DFT results

KAgF₂ (space group P6₃/mmc) (under biaxial strain of -1.5% in the (112̄0) plane) was studied in r2SCAN+D3(BJ) (remark: without LO-TO splitting), where its ω_max(Γ) equals 362 cm^-1.
Within BLYP, Pb4GeSn3 (space group P-43m) (remark: without LO-TO splitting) is found to have an ω_max(Γ) of 142 cm^-1.